Calculated properties

TiNb₄C₄ (space group No. 87), boron substitutional on carbon, 1 in 16
functional: vdW-DF3-opt1
electronic DOS in a window of about ±0.4 eV centered on the Fermi energy: 0.422 states/eV per atom

Nb₂Mo₂S₃Se₅ (space group No. 156), arsenic substitutional on selenium (site 2 of 5), 1 in 15
functional: r²SCAN+SOC
electronic DOS in a window of about ±0.4 eV centered on the Fermi energy: 0.544 states/eV per atom

LaYAgCu (space group No. 216), gadolinium substitutional on yttrium, 1 in 8
functional: DFT (r2SCAN)
electronic DOS in a window of about ±0.4 eV centered on the Fermi energy: 0.803 states/eV per atom
spin polarisation near the Fermi level: 2.28 %
total spin magnetic moment of the cell: 7.262 μB
largest local magnetic moment (spin contribution): 7.275 μB

MnFe3B4 (space group Pmm2)
functional: hybrid DFT (HSE06)
electronic DOS in a window of about ±0.4 eV centered on the Fermi energy: 0.229 states/eV per atom
spin polarisation near the Fermi level: -36.22 %
largest local magnetic moment (spin contribution): 2.833 μB

Pt₄SSe₅Te₂ (space group No. 156), iodine substitutional on tellurium (site 1 of 2), 1 in 6
functional: HSEsol
electronic DOS in a window of about ±0.4 eV centered on the Fermi energy: 0.245 states/eV per atom

CoNi7 (space group P-6m2), neutral Ni vacancy (site 2 of 3), 24-atom cell
functional: hybrid DFT (HSE06)
remark: doubtful: the run may have ended in a false, metastable or unconverged electronic or spin state
electronic DOS in a window of about ±0.4 eV centered on the Fermi energy: 0.285 states/eV per atom
spin polarisation near the Fermi level: -31.63 %
total spin magnetic moment of the cell: 22.86 μB
largest local magnetic moment (spin contribution): 2.256 μB

Zr3Nb2CN4 (space group Cm), neutral C-on-N antisite (site 1 of 4), 30-atom cell
functional: DFT (r2SCAN)
electronic DOS in a window of about ±0.4 eV centered on the Fermi energy: 0.341 states/eV per atom

AsS (space group No. 12), neutral sulfur vacancy defect, 36-atom cell
functional: r²SCAN+D3(BJ)
remark: doubtful: it relaxed to a cell whose proportions differ from the given one's by over 8%
electronic DOS in a window of about ±0.4 eV centered on the Fermi energy: 0.120 states/eV per atom

rhombohedral Bi (space group No. 166), rhodium at a substitutional site, 1 in 32
functional: hybrid DFT (HSE06)
remark: doubtful
electronic DOS in a window of about ±0.4 eV centered on the Fermi energy: 0.201 states/eV per atom

Hf₅S₃Se₅Te₂ (space group No. 156)
functional: TM
electronic DOS in a window of about ±0.4 eV centered on the Fermi energy: 0.231 states/eV per atom

TiCu₂ (space group No. 191)
functional: hybrid DFT (HSE06)
electronic DOS in a window of about ±0.4 eV centered on the Fermi energy: 0.568 states/eV per atom

ScZrBi (space group No. 139), tantalum substitutional on zirconium, 1 in 10
functional: hybrid DFT (HSE06)
electronic DOS in a window of about ±0.4 eV centered on the Fermi energy: 0.738 states/eV per atom

Ti5Ru6Sb (space group Immm), neutral Ru vacancy (next to 6 Ru, 2 Sb and 6 Ti), 24-atom cell
functional: hybrid DFT (HSE06)
remark: doubtful: the average over energy may be far from the value at the Fermi level itself, and can even change the other way
electronic DOS in a window of about ±0.4 eV centered on the Fermi energy: 0.082 states/eV per atom

cubic perovskite BaMoO3 (space group Pm-3m), Na substituting for Ba, 12.5% Na
functional: hybrid DFT (HSE06)
electronic DOS in a window of about ±0.4 eV centered on the Fermi energy: 0.281 states/eV per atom

Pt₂Si₃ (space group No. 194), iron substitutional on silicon (6-fold site), 4.17% Fe
functional: vdW-DF-cx
electronic DOS in a window of about ±0.4 eV centered on the Fermi energy: 0.309 states/eV per atom
spin polarisation near the Fermi level: -4.34 %
total spin magnetic moment of the cell: 3.076 μB
largest local magnetic moment (spin contribution): 2.944 μB

Ba₂SnBiO₆ (space group No. 225), arsenic substitutional on tin, 1 in 4
functional: r²SCAN+SOC
electronic DOS in a window of about ±0.4 eV centered on the Fermi energy: 0.069 states/eV per atom

MgNi₂SbO₆ (space group No. 146)
functional: BEEF-vdW
electronic DOS in a window of about ±0.4 eV centered on the Fermi energy: 0.231 states/eV per atom
spin polarisation near the Fermi level: 85.56 %
largest local magnetic moment (spin contribution): 1.255 μB

BaAuGe (space group No. 194)
functional: DFT (LDA)
electronic DOS in a window of about ±0.4 eV centered on the Fermi energy: 0.723 states/eV per atom

V₆TeSe (space group No. 200)
functional: DFT (r2SCAN)
electronic DOS in a window of about ±0.4 eV centered on the Fermi energy: 0.607 states/eV per atom
G_H: 107.2 GPa
Young's modulus (Voigt–Reuss–Hill average): 270.4 GPa
E_mix (ref. V₃Te and V₃Se, both Pm3̄n): 25.13 meV atom⁻¹
ν_VRH: 0.262
polycrystalline longitudinal sound velocity: 6.569 km/s

Au₄Al (space group No. 87)
functional: rMGGAC
electronic DOS in a window of about ±0.4 eV centered on the Fermi energy: 0.259 states/eV per atom

Ba2Sr2Pd (space group P4/mmm), neutral Sr vacancy (10-fold site), 30-atom cell
functional: hybrid DFT (HSE06)
electronic DOS in a window of about ±0.4 eV centered on the Fermi energy: 0.767 states/eV per atom

Mo3VS4Te4 (space group Imm2), neutral Mo vacancy (4-fold site), 24-atom cell
functional: hybrid DFT (HSE06)
electronic DOS in a window of about ±0.4 eV centered on the Fermi energy: 0.165 states/eV per atom

L12 Pt₃Sn, gold substitutional on platinum, 8.33% Au
functional: DFT (PBEsol)
electronic DOS in a window of about ±0.4 eV centered on the Fermi energy: 0.315 states/eV per atom

Nb₃VN₄ (space group No. 156)
functional: DFT (LDA)
electronic DOS in a window of about ±0.4 eV centered on the Fermi energy: 0.511 states/eV per atom

MgPtAs (space group No. 216), neutral magnesium-on-platinum antisite defect, 48-atom cell
functional: DFT (PBEsol)
electronic DOS in a window of about ±0.4 eV centered on the Fermi energy: 0.402 states/eV per atom

Ca₂GaAl₂ (space group No. 12), tin substitutional on gallium, 1 in 6
functional: DFT (r2SCAN)
electronic DOS in a window of about ±0.4 eV centered on the Fermi energy: 0.391 states/eV per atom

Hf₆RhSn₂ (space group No. 189), niobium substitutional on hafnium (13-fold site), 1 in 18
functional: DFT (r2SCAN)
electronic DOS in a window of about ±0.4 eV centered on the Fermi energy: 0.712 states/eV per atom

Ti2V2CrC5 (space group R3m), neutral Ti vacancy (site 2 of 2), 40-atom cell
functional: DFT (PBEsol)
electronic DOS in a window of about ±0.4 eV centered on the Fermi energy: 0.460 states/eV per atom
total spin magnetic moment of the cell: 0.000 μB
largest local magnetic moment (spin contribution): 0.000 μB

Zr3Ir2NiZnAl2 (space group Cm), Hf substituting for Zr (site 1 of 2), 1 in 9
functional: DFT (LDA)
electronic DOS in a window of about ±0.4 eV centered on the Fermi energy: 0.577 states/eV per atom

BaCuO2 (space group P3121), neutral Cu vacancy, 36-atom cell
functional: DFT (PBEsol)
electronic DOS in a window of about ±0.4 eV centered on the Fermi energy: 0.584 states/eV per atom

Mg2NiGa3 (space group Cmcm)
functional: DFT (PBEsol)
electronic DOS in a window of about ±0.4 eV centered on the Fermi energy: 0.342 states/eV per atom

ZrVSe₄ (space group No. 4), neutral native zirconium interstitial, 24-atom cell
functional: AM05
electronic DOS in a window of about ±0.4 eV centered on the Fermi energy: 0.475 states/eV per atom
spin polarisation near the Fermi level: 39.05 %
total spin magnetic moment of the cell: 5.731 μB
largest local magnetic moment (spin contribution): 1.683 μB